compound & case & theory & remark & result \\
\hline
Si-C bond breaking in the Si(CH$_{2}$SiH$_{3}$)$_{2}$(OH)-CH$_{2}$SiH$_{3}$ model cluster for SiC or SiCO (etchant: HF, solvent: water) & microsolvated by 3 additional H2O, c(etchant) = 1 mol/L, dissociative path & r2SCAN-D4/SMD//B3LYP-D4 & this method missed its lab check & effective activation Gibbs energy at 25 °C (maximum rise above the lowest preceding minimum, reactants included) 134.6 kJ/mol; decadic logarithm of the Eyring–Polanyi rate per bond in s⁻¹ at 25 °C with etchant at 1 mol dm⁻³ -10.8 \\
aqueous cleavage of the Si-F bond of Si(OSiH3)3-F (a cluster model of fluorinated SiO2) by OH⁻ & 3 extra explicit H2O, [etchant] = 1 M, associative pathway & ωB97M-V/C-PCM//B3LYP-D4 & this method missed its lab check; no saddle was found, so a constrained structure stands in for it & activation free energy from the separated reactants to the first transition state (Si–O bond formation) at 25 °C 48.2 kJ/mol \\
AlH$_{2}$(CH$_{2}$CHCH$_{2}$)* → AlH$_{2}$* + CH$_{2}$CHCH$_{2}$* on Al/Ir-terminated IrAl(110) & - & harmonic transition-state theory on r2SCAN+rVV10//rev-vdW-DF2 & the same calculation in rev-vdW-DF2 missed its lab check on barriers; the barrier may be far too high, as the path may not begin at the reactant's lowest pose; an earlier saddle may be higher & log₁₀ of the surface reaction probability per collision from the gas phase at 300 °C 0.0 \\
a-InGaZnO (In:Ga:Zn = 2:1:3) & O atom (bonded to 2 Ga and 1 Zn; to 1 In, 2 Ga and 1 Zn without the defect; 2.49 Å from the defect) at an O vacancy (charge +2; the missing O was bonded to 2 In and 2 Zn; nearest metals Zn at 2.5 Å, Zn at 2.5 Å, In at 2.5 Å, In at 3.0 Å and Zn at 3.1 Å) & LAK on r2SCAN geometries & such values missed their lab check; a learned potential made the glass & ¹⁷O NMR quadrupolar coupling parameter C_Q 3.08 MHz \\